[B2GP-PLYP-D3(BJ)//ωB97X-D3(BJ)] electron-induced loss of a singly charged oxygen cation from gas-phase OsOF2 leaving neutral OsF2 and 2 free electrons (remark: not checked against measurements): thermochemical threshold energy at 0 K = 19.47 eV
[CCSD(T)//ωB97X-D3(BJ)] the gas-phase dissociative electron attachment e⁻ + Zn(CF3) → Zn + CF3⁻ (remark: not checked against measurements): thermochemical threshold energy at 0 K = -1.01 eV
[ωB97M-V//ωB97X-D3(BJ)] the gas-phase dissociative electron attachment e⁻ + Ir(iPr-amd) → Ir + iPr-amd⁻, iPr-amd: N,N'-diisopropylacetamidinato (remark: not checked against measurements; includes a large, rough spin-orbit shift): thermochemical threshold energy at 0 K = 1.20 eV
[PBE0-D3(BJ)//ωB97X-D3(BJ)] gas-phase dissociative electron attachment e⁻ + Hf(MeCp)(NMe2) → Hf(MeCp) + NMe2⁻ (remark: not checked against measurements; a ground state's spin is unsure): thermochemical threshold energy at 0 K = 3.37 eV
[PBE0-D3(BJ)//ωB97X-D3(BJ)] gas-phase ion-pair formation e⁻ + Rh(allyl)(CO)2 → Rh(allyl)(CO)⁻ + CO⁺ + e⁻ (remark: not checked against measurements): thermochemical threshold energy at 0 K = 15.10 eV
[CCSD(T)//ωB97X-D3(BJ)] electron-impact ion-pair formation from gas-phase TaI5 giving TaI4⁺ and I⁻ (remark: not checked against measurements): thermochemical threshold energy at 0 K = 5.46 eV
[ωB97M-V//ωB97X-D3(BJ)] dissociative attachment process e + TaHCl3 → Cl⁻ + TaHCl2 in the gas phase (remark: not checked against measurements): thermochemical threshold energy at 0 K = 1.01 eV
[ωB97M-V//ωB97X-D3(BJ)] gas-phase dissociative electron attachment e⁻ + PtMe3(OH) → PtMe3⁻ + OH (remark: not checked against measurements): thermochemical threshold energy at 0 K = 1.06 eV
[B2GP-PLYP-D3(BJ)//ωB97X-D3(BJ)] electron-impact ion-pair formation from gas-phase NiF(OH) giving Ni(OH)⁺ and F⁻ (remark: not checked against measurements): thermochemical threshold energy at 0 K = 10.18 eV
[ωB97M-V//ωB97X-D3(BJ)] the gas-phase dissociative ionization e⁻ + MoBr2(CO) → MoBr2⁺ + CO + 2 e⁻ (remark: not checked against measurements): thermochemical threshold energy at 0 K = 9.57 eV
[PBE0-D3(BJ)//ωB97X-D3(BJ)] gas-phase dissociative ionization e⁻ + NiCl2(NCMe) → NiCl2⁺ + MeCN + 2 e⁻, NCMe: acetonitrile (remark: not checked against measurements; a ground state's spin is unsure): thermochemical threshold energy at 0 K = 12.19 eV
[B2GP-PLYP-D3(BJ)//ωB97X-D3(BJ)] gas-phase dissociative ionization e⁻ + ZrCl2(OEt) → ZrCl(OEt)⁺ + Cl + 2 e⁻ (remark: not checked against measurements): thermochemical threshold energy at 0 K = 11.74 eV
[r2SCAN-D4//ωB97X-D3(BJ)] the gas-phase dissociative ionization e⁻ + TaCl4(OMe) → TaCl3(OMe)⁺ + Cl + 2 e⁻ (remark: not checked against measurements): thermochemical threshold energy at 0 K = 10.35 eV
[B2GP-PLYP-D3(BJ)//ωB97X-D3(BJ)] gas-phase dissociative ionization e⁻ + iPr-amd → CH3CHNC(CH3)NCH(CH3)2 + CH3⁺ + 2 e⁻, parent molecule: the neutral radical of the N,N'-diisopropylacetamidinato ligand (remark: not checked against measurements): thermochemical threshold energy at 0 K = 10.65 eV
[ωB97M-V//ωB97X-D3(BJ)] gas-phase dissociative electron attachment e⁻ + Si(OH)(OtBu)3 → Si(OH)(OtBu)2 + OtBu⁻ (remark: not checked against measurements): thermochemical threshold energy at 0 K = 3.76 eV
[CCSD(T)//ωB97X-D3(BJ)] gas-phase dissociative electron attachment e⁻ + TiF2(NMe2) → TiF(NMe2)⁻ + F (remark: not checked against measurements; spin-contaminated): thermochemical threshold energy at 0 K = 6.00 eV
[PBE0-D3(BJ)//ωB97X-D3(BJ)] electron-impact cracking of InF2(NH2) gas to InF(NH2)⁺ + F + 2e⁻ (remark: not checked against measurements): thermochemical threshold energy at 0 K = 12.21 eV
[ωB97M-V//ωB97X-D3(BJ)] the gas-phase ion-pair formation e⁻ + BH(NH2)2 → BH(NH2)⁺ + NH2⁻ + e⁻ (remark: not checked against measurements): thermochemical threshold energy at 0 K = 11.69 eV
[B2GP-PLYP-D3(BJ)//ωB97X-D3(BJ)] gas-phase dissociative ionization e⁻ + MgH(OiPr) → Mg(OiPr)⁺ (rearranged) + H + 2 e⁻ (remark: not checked against measurements): thermochemical threshold energy at 0 K = 10.02 eV
[CCSD(T)//ωB97X-D3(BJ)] gas-phase dissociative electron attachment e⁻ + Si(allyl)H3 → SiH3 + allyl⁻ (remark: not checked against measurements): thermochemical threshold energy at 0 K = 2.59 eV
[r2SCAN-D4//ωB97X-D3(BJ)] gas-phase dissociative ionization e⁻ + OsCp → Os⁺ + Cp + 2 e⁻ (remark: not checked against measurements; a structure keeps a stray imaginary mode): thermochemical threshold energy at 0 K = 11.73 eV
[ωB97M-V//ωB97X-D3(BJ)] the gas-phase ion-pair formation e⁻ + GeH2(NMe2)2 → GeH2(NMe2)⁺ + NMe2⁻ + e⁻ (remark: not checked against measurements): thermochemical threshold energy at 0 K = 8.95 eV
[r2SCAN-D4//ωB97X-D3(BJ)] the gas-phase dissociative ionization e⁻ + HfCp2Br2 → HfCp2Br + Br⁺ + 2 e⁻ (remark: not checked against measurements): thermochemical threshold energy at 0 K = 15.74 eV
[r2SCAN-D4//ωB97X-D3(BJ)] gas-phase ion-pair formation e⁻ + Si(O)MeF → SiMeF⁺ + O⁻ + e⁻ (remark: not checked against measurements): thermochemical threshold energy at 0 K = 13.43 eV
[r2SCAN-D4//ωB97X-D3(BJ)] dissociative ionization of gaseous Mo(CO)2(NH3) by electron impact to give Mo(CO)2 + NH3⁺ + 2 e⁻ (remark: not checked against measurements; a ground state's spin is unsure): thermochemical threshold energy at 0 K = 11.14 eV
[B2GP-PLYP-D3(BJ)//ωB97X-D3(BJ)] electron-impact ion-pair formation from gas-phase CClBrI giving CClI⁺ and Br⁻ (remark: not checked against measurements): thermochemical threshold energy at 0 K = 7.62 eV
[CCSD(T)//ωB97X-D3(BJ)] the gas-phase dissociative ionization e⁻ + H3PO3 → HOPHO2⁺ (rearranged) + H + 2 e⁻, parent molecule: phosphonic acid (remark: not checked against measurements): thermochemical threshold energy at 0 K = 12.03 eV
[r2SCAN-D4//ωB97X-D3(BJ)] the gas-phase dissociative electron attachment e⁻ + ZrCp(OH) → Zr(OH) + Cp⁻ (remark: not checked against measurements): thermochemical threshold energy at 0 K = 2.94 eV
[CCSD(T)//ωB97X-D3(BJ)] electron-induced loss of a singly charged bromine cation from gas-phase CHF2Br leaving neutral CHF2 and 2 free electrons: thermochemical threshold energy at 0 K = 14.60 eV
[PBE0-D3(BJ)//ωB97X-D3(BJ)] gas-phase dissociative ionization e⁻ + c-C4F8O → C4F7O (SMILES F[C]1OC(F)(F)C(F)(F)C1(F)F) + F⁺ + 2 e⁻, parent molecule: octafluorotetrahydrofuran: thermochemical threshold energy at 0 K = 22.44 eV
[r2SCAN-D4//ωB97X-D3(BJ)] formation of the CoF⁺/NH2⁻ ion pair in electron collisions with free CoF(NH2) molecules (remark: not checked against measurements; an electronic state is unsure): thermochemical threshold energy at 0 K = 11.85 eV
[PBE0-D3(BJ)//ωB97X-D3(BJ)] electron-impact ion-pair formation from gas-phase AlCl2(SH) giving AlCl(SH)⁺ and Cl⁻ (remark: not checked against measurements): thermochemical threshold energy at 0 K = 8.90 eV